- SrZnC2O6 (R-3, No. 148): MACE-MPA-0 (machine-learned potential) shear modulus (Hill average) 28.63 GPa, Young's modulus (Hill average) 77.04 GPa, elastic constant C11 155.7 GPa, elastic constant C12 75.91 GPa, elastic constant C13 54.78 GPa, elastic constant C33 95.94 GPa
- C2N2H5Cl (Cmc2_1, No. 36), 2D form, 1-layer: HISS calculated band gap 7.28 eV
- HfWSi (Pnma, No. 62): BEEF-vdW density of states within about 0.4 eV of the Fermi level 0.401 states/eV per atom
- K3RbNa2Ir2Br12 (Cm, No. 8): LDA (remark: doubtful: it includes the strain energy of another functional's geometry) energy of formation -1.49 eV per atom
- (100)-oriented Sr2Pt2In surface (C2/c, No. 15), 9.9 Å thick film: r²SCAN surface energy 0.85 J/m²
- YMo2W2Cu3O12 (C2/m): HSE03 calculated band gap 0.00 eV
- 2H-TaSe2 (P63/mmc), N substituting for Se, 1 in 16: LDA (remark: doubtful: the cells may differ in a second way, such as a distortion that only some of them made, so their differences needn't come from the stated change) density of states within about 0.4 eV of the Fermi level 0.635 states/eV per atom
- La2HfO5 (C2/c), neutral Hf interstitial, 48-atom cell: GGA-PBEsol net spin moment of the cell 2 μB
- TiV2MoO10 (P4, No. 75), neutral Cu in an interstitial position, relative to the pure elements, supercell of 28 atoms: GGA-PBEsol defect formation energy 0.44 eV
- MgHgI2 (R-3m), (11-20) surface, 12.3 Å film: r2SCAN+rVV10 ionization potential 5.10 eV
- orthorhombic CsPbCl3 (Pnma): HSE calculated widest gap near the Fermi level 3.249 eV, calculated gap between filled and empty levels 3.249 eV
- hcp Ru (P63/mmc), Zn substituting for Ru, 1 in 36: r²SCAN lattice constant a 2.701 Å, lattice constant c 4.273 Å, mean distance from the doped site to its 12 nearest neighbours 2.703 Å, change in volume per atom 0.080 %